Calculated properties

Task: estimate the r²SCAN result for the complex formed by a P-on-Se substitution and a N-on-Se substitution in 2H-WSe2 (2H, lattice fixed at experiment, q = 0, C1).
Answer: ⟨d(N–W)⟩ over 3 W neighbors of the defect N 1.996 Å, ⟨d(P–W)⟩ over 3 W neighbors of the defect P 2.411 Å and total spin magnetic moment 0 μB